Computed values

C12H28NiP2Se4 (space group P21/c, #14), at 4.5 gigapascals by DFT-HSE06 → electron band mass 2.04 m₀
Rb2NbO3F (space group I4mm, #107) by DFT-r2SCAN (remark: doubtful) → electron band mass 0.46 m₀
half-Heusler TiPtGe (space group F-43m, #216) by DFT (LDA) → electron band mass 0.51 m₀
alpha-tetrathiafulvalene (C6H4S4) (space group P21/c, #14), (001) plane strained biaxially by +1.5% by HSE06+D3(BJ) (remark: doubtful) → electron band mass 1.41 m₀
C26H26F2N2S3 (space group P-1) by r2SCAN+D3(BJ) → electron band mass 3.22 m₀
CsMnSb (space group P4/nmm) by vdW-DF2 (remark: doubtful) → electron band mass 1.47 m₀
CuGaSi2O6 (space group R3, #146), at 5 gigapascals by DFT-r2SCAN → electron band mass 0.38 m₀
Ti5Pt4NiGe5 (space group R3m, #160), at 1.5 gigapascals by DFT-PBEsol → electron band mass 2.27 m₀
C10H9BrN2O (space group P-1, #2) by r2SCAN+D3(BJ) → electron band mass 2.90 m₀
Al4ZrGeS10 (space group Amm2, #38) by LAK (remark: doubtful) → electron band mass 0.93 m₀
CO2 (space group Pa-3) by HSE06+D3 → electron band mass 0.71 m₀
CuAgPO3 (space group Pc, #7) by HSE12s+SOC → electron band mass 1.46 m₀